According to HISS, LaPtAs (P6₃/mmc) has a density of states within about 0.4 eV of the Fermi energy of 0.208 states/eV per atom.
At the HSE06 hybrid DFT level, PdAu₃Al (C2/m) shows a density of states within about 0.4 eV of the Fermi energy of 0.253 states/eV per atom.
According to DFT-LDA, a neutral Zn vacancy in SrAg2Zn (R3m) (32-atom cell) has a density of states within about 0.4 eV of the Fermi energy of 0.435 states/eV per atom.
According to r2SCAN meta-GGA, neutral molybdenum on the titanium site (Mo(Ti)) (site 2 of 2) in Ti₂MoAl₅ (P4/mmm) (32-atom host supercell) has a density of states within about 0.4 eV of the Fermi energy of 0.569 states/eV per atom.
According to r2SCAN meta-GGA, neutral interstitial nitrogen (Nᵢ) in Hf₄IrZn₃ (Pmmm) (32-atom host supercell) has a density of states within about 0.4 eV of the Fermi energy of 0.479 states/eV per atom.
According to DFT (PBEsol), Mn substituting for Ti in anti-CdI2-type Ti2O (P-3m1) (1 in 18) has a density of states within about 0.4 eV of the Fermi energy of 0.500 states/eV per atom, a spin polarization P close to the Fermi level of 12.68 %, a total spin moment per cell of 2.778 μ_B and a largest atomic spin magnetic moment of 2.892 μ_B.
At the r2SCAN+rVV10 level, neutral palladium on the tellurium site (Pd(Te)) (site 3 of 3) in PdTa₂Te₆ (C2/m) (27-atom host supercell) shows a density of states within about 0.4 eV of the Fermi energy of 0.328 states/eV per atom.
According to BEEF-vdW, Pd₅Ag₂Te (I4mm) has a density of states within about 0.4 eV of the Fermi energy of 0.458 states/eV per atom.
According to r2SCAN meta-GGA, a neutral molybdenum vacancy defect (Vac(Mo)) (site 2 of 4) in Mo₇Ag (C2/m) (32-atom host supercell) has a density of states within about 0.4 eV of the Fermi energy of 0.709 states/eV per atom.
According to r2SCAN-L, Sr₅Ge₂Si (I4/mcm) has a density of states within about 0.4 eV of the Fermi energy of 0.504 states/eV per atom.
According to r2SCAN+rVV10, Sc2Ru3Ni (R-3m) has a density of states within about 0.4 eV of the Fermi energy of 0.760 states/eV per atom.
At the r2SCAN meta-GGA level, a neutral europium vacancy defect (Vac(Eu)) in EuHg (Pm3̄m) (32-atom host supercell) (remark: doubtful) shows a density of states within about 0.4 eV of the Fermi energy of 2.217 states/eV per atom.
According to DFT (PBEsol), the neutral titanium self-interstitial (Tiᵢ) in TiNb₂WC₂ (Pm) (24-atom host supercell) has a density of states within about 0.4 eV of the Fermi energy of 0.489 states/eV per atom.
At the rev-vdW-DF2 level, neutral interstitial nitrogen (Nᵢ) in NbZn₂Al (P4/mmm) (32-atom host supercell) shows a density of states within about 0.4 eV of the Fermi energy of 0.298 states/eV per atom.
According to DFT-LDA, TiWMo₂Co₁₂ (P6̄m2) has a density of states within about 0.4 eV of the Fermi energy of 0.978 states/eV per atom.
According to vdW-DF3-opt1, a tungsten substitutional on molybdenum (W(Mo)) (site 2 of 2) in V₅Mo₃ (P4/mmm) (on 1 of 12 sublattice sites) has a density of states within about 0.4 eV of the Fermi energy of 1.107 states/eV per atom.
At the r2SCAN meta-GGA level, Pt₆Ni₅Si (Cmmm) shows a density of states within about 0.4 eV of the Fermi energy of 0.928 states/eV per atom, a spin polarization P close to the Fermi level of -59.21 % and a largest atomic spin magnetic moment of 0.932 μ_B.
According to BEEF-vdW, a neutral Ga-on-Au antisite in TiAuZnGa (Pmmm) (32-atom cell) has a density of states within about 0.4 eV of the Fermi energy of 0.586 states/eV per atom.
At the r2SCAN meta-GGA level, a nickel substitutional on platinum (Ni(Pt)) in NbRhPtCu (I4̄m2) (on 1 of 8 sublattice sites) shows a density of states within about 0.4 eV of the Fermi energy of 0.415 states/eV per atom.
According to HSE06 hybrid DFT, a germanium substitutional on silicon (Ge(Si)) in Co₂AlSi₂ (P3̄m1) (on 1 of 18 sublattice sites) has a density of states within about 0.4 eV of the Fermi energy of 0.236 states/eV per atom.
According to HSE06 hybrid DFT, a neutral Y interstitial in Y6SbTe3S2 (C2/m) (36-atom cell) has a density of states within about 0.4 eV of the Fermi energy of 0.372 states/eV per atom.
According to r2SCAN+SOC, a silicon substitutional on arsenic (Si(As)) in ordered AlP₀.₅As₀.₅ (P6̄m2) (on 1 of 9 sublattice sites) has a density of states within about 0.4 eV of the Fermi energy of 0.204 states/eV per atom.
At the DFT (PBEsol) level, Ni substituting for Cu in Ti4Rh5Cu (P4/mmm) (1 in 4) shows a density of states within about 0.4 eV of the Fermi energy of 0.914 states/eV per atom.
At the TM level, Fe₆Co₃PtNi₂ (P4/mmm) shows a density of states within about 0.4 eV of the Fermi energy of 0.848 states/eV per atom, a spin polarization P close to the Fermi level of -59.37 % and a largest atomic spin magnetic moment of 2.805 μ_B.
At the r2SCAN+SOC level, a neutral gallium vacancy defect (Vac(Ga)) (site 2 of 2) in Ba₅Ga₂Sb (Fmmm) (32-atom host supercell) shows a density of states within about 0.4 eV of the Fermi energy of 0.832 states/eV per atom.
According to r2SCAN+SOC, a zinc substitutional on magnesium (Zn(Mg)) in MgSc₂Ni (P4/mmm) (on 1 of 8 sublattice sites) has a density of states within about 0.4 eV of the Fermi energy of 0.702 states/eV per atom.
At the r2SCAN meta-GGA level, a neutral Se-on-Rh antisite in LaRh6Se8 (R-3) (30-atom cell) shows a density of states within about 0.4 eV of the Fermi energy of 0.408 states/eV per atom.
According to r2SCAN meta-GGA, a bismuth substitutional on hafnium (Bi(Hf)) (site 2 of 2) in BaHf₃N₄ (P6₃/mmc) (on 1 of 18 sublattice sites) has a density of states within about 0.4 eV of the Fermi energy of 0.256 states/eV per atom.
At the DFT-LDA level, Ti₂Ag (I4/mmm) shows a density of states within about 0.4 eV of the Fermi energy of 0.849 states/eV per atom.
According to DFT (PBEsol), PbSiCSn (C2) (remark: doubtful: it relaxed to a cell whose proportions differ from the given one's by over 8%) has a density of states within about 0.4 eV of the Fermi energy of 0.221 states/eV per atom.
At the HSE06 hybrid DFT level, a silver substitutional on aluminum (Ag(Al)) in purple plague (AuAl₂) (on 1 of 32 sublattice sites) (remark: doubtful) shows a density of states within about 0.4 eV of the Fermi energy of 0.305 states/eV per atom.
At the HSE06+D3(BJ) level, a titanium substitutional on vanadium (Ti(V)) in HfVS₄ (P3̄m1) (on 1 of 6 sublattice sites) shows a density of states within about 0.4 eV of the Fermi energy of 0.051 states/eV per atom, a spin polarization P close to the Fermi level of 57.61 %, a total spin moment per cell of 5.003 μ_B and a largest atomic spin magnetic moment of 1.161 μ_B.